Calculated properties

DFT-r2SCAN run on MnHfAs2 (P-3m1, no. 164) finished: magnitude of ms(Mn) with SOC = 4.02 Bohr magnetons, total spin moment (SOC included) = 4.11 μB per formula unit
r²SCAN+rVV10 run on NpBa2Tl3Te6 (C2/m, no. 12) finished: magnitude of ms(Np) with SOC = 3.05 Bohr magnetons
DFT-r2SCAN run on NpRuSbH2 (Cmcm) finished: magnitude of ms(Np) with SOC = 3.23 Bohr magnetons, total spin moment (SOC included) = 4.07 μB per formula unit
DFT-r2SCAN run on Ce2Ir3Si5 (Ibam) finished: magnitude of ms(Ce) with SOC = 0.60 Bohr magnetons
DFT-r2SCAN run on Bi2PtIrO8 (P2/m) finished: magnitude of ms(Ir) with SOC = 0.47 Bohr magnetons
r²SCAN+U+rVV10 run on Mn3AgI8 (C2/m, no. 12) finished: magnitude of ms(Ag) with SOC = 0.11 Bohr magnetons, magnitude of ms(Mn) with SOC = 4.61 Bohr magnetons, total spin moment (SOC included) = 14.23 μB per formula unit
DFT-r2SCAN run on IrNi5 (Cmmm, no. 65) finished: magnitude of ms(Ni) with SOC = 0.86 Bohr magnetons, magnitude of ms(Ir) with SOC = 0.74 Bohr magnetons, total spin moment (SOC included) = 4.72 μB per formula unit
DFT-r2SCAN run on MnMgBi2S4Br2 (C2/m, no. 12) finished: magnitude of ms(Mn) with SOC = 4.32 Bohr magnetons
DFT-r2SCAN run on V2PaScO8 (I-4, no. 82) finished: magnitude of ms(V) with SOC = 0.71 Bohr magnetons, total spin moment (SOC included) = 1.99 μB per formula unit
DFT-r2SCAN run on PaEu3O6 (R-3, no. 148) finished: magnitude of ms(Eu) with SOC = 6.41 Bohr magnetons, total spin moment (SOC included) = 19.93 μB per formula unit
r²SCAN+rVV10 run on UPb3Li2Se6 (C2/m, no. 12) finished: magnitude of ms(U) with SOC = 1.86 Bohr magnetons
DFT-r2SCAN run on IrCoSrAs2 (I-4m2, no. 119) finished: magnitude of ms(Co) with SOC = 1.37 Bohr magnetons
r²SCAN+U run on Ta2CrMg2O8 (P-1, no. 2) finished: magnitude of ms(Cr) with SOC = 3.06 Bohr magnetons
DFT-r2SCAN run on AmK3Sb2O6 (P-3m1, no. 164) finished: magnitude of ms(Am) with SOC = 5.20 Bohr magnetons, total spin moment (SOC included) = 5.82 μB per formula unit
r²SCAN+rVV10 run on U3Rb2Po6 (C2/m, no. 12) finished: magnitude of ms(U) with SOC = 2.51 Bohr magnetons, total spin moment (SOC included) = 7.81 μB per formula unit
DFT-r2SCAN run on V3WCr2 (P4/mmm) finished: magnitude of ms(Cr) with SOC = 1.63 Bohr magnetons
DFT-r2SCAN run on Pt8RuV2 (C2/m, no. 12) finished: magnitude of ms(V) with SOC = 1.18 Bohr magnetons, magnitude of ms(Ru) with SOC = 1.20 Bohr magnetons, magnitude of ms(Pt) with SOC = 0.11 Bohr magnetons, total spin moment (SOC included) = 0.56 μB per formula unit
DFT-r2SCAN run on Zn4Au3Mn (C2/m, no. 12) finished: magnitude of ms(Mn) with SOC = 3.95 Bohr magnetons
DFT-r2SCAN run on HfMn3Pt12 (P4/mmm) finished: magnitude of ms(Mn) with SOC = 4.08 Bohr magnetons, total spin moment (SOC included) = 13.67 μB per formula unit
DFT-r2SCAN run on Ni8Pt6Ga (P-1) finished: magnitude of ms(Pt) with SOC = 0.29 Bohr magnetons, total spin moment (SOC included) = 7.61 μB per formula unit
DFT-r2SCAN run on Mn7Ta6 (R-3m, no. 166) finished: magnitude of ms(Mn) with SOC = 2.61 Bohr magnetons
r²SCAN+U run on PuLaK2O4 (P2/m, no. 10) finished: magnitude of ms(Pu) with SOC = 4.27 Bohr magnetons
r²SCAN+rVV10 run on Rb2US3 (C2/m) finished: magnitude of ms(U) with SOC = 1.81 Bohr magnetons
r²SCAN+U run on UHg2RbI6 (R-3, no. 148) finished: magnitude of ms(U) with SOC = 1.42 Bohr magnetons
DFT-r2SCAN run on AcCoGeH (P4/nmm) finished: magnitude of ms(Co) with SOC = 1.19 Bohr magnetons
DFT-r2SCAN run on YPu3N4 (Cmmm) finished: magnitude of ms(Pu) with SOC = 4.04 Bohr magnetons, magnitude of ms(N) with SOC = 0.16 Bohr magnetons, total spin moment (SOC included) = 13.89 μB per formula unit
DFT-r2SCAN run on WPuO6 (R-3, no. 148) finished: magnitude of ms(Pu) with SOC = 1.80 Bohr magnetons
DFT-r2SCAN run on AuPd6Fe5 (Immm, no. 71) finished: magnitude of ms(Fe) with SOC = 3.31 Bohr magnetons, magnitude of ms(Pd) with SOC = 0.33 Bohr magnetons, total spin moment (SOC included) = 17.92 μB per formula unit
DFT-r2SCAN run on SnPt6Fe (P4/mmm, no. 123) finished: magnitude of ms(Fe) with SOC = 3.65 Bohr magnetons
r²SCAN+U run on SnCoBiO5 (C2/c, no. 15) finished: magnitude of ms(Co) with SOC = 2.83 Bohr magnetons
DFT-r2SCAN run on PtPd6Li (Fm-3m, no. 225) finished: magnitude of ms(Pd) with SOC = 0.16 Bohr magnetons, magnitude of ms(Pt) with SOC = 0.11 Bohr magnetons, total spin moment (SOC included) = 1.02 μB per formula unit
r²SCAN+rVV10 run on NpNiBaSe3 (Cmcm, no. 63) finished: magnitude of ms(Ni) with SOC = 0.64 Bohr magnetons, magnitude of ms(Np) with SOC = 3.30 Bohr magnetons, total spin moment (SOC included) = 2.88 μB per formula unit